bare monoclinic ZrO2(-111), surface O atom (bonded to 2 Zr, and to Al of the adsorbate; 0.1 Å above the adsorbate-free surface's top heavy atom; one of 2 alike) beside reacted AlCl3 (split into AlCl2 (on O and Zr) and Cl (on Zr)), coverage 0.75 per nm²
functional: r2SCAN+rVV10
remark: other products may be lower
shortest O–Zr bond length: 2.12 angstrom
maximum O–Zr bond length: 2.16 angstrom
distance from surface O to the bonded Al atom of the adsorbate: 1.77 angstrom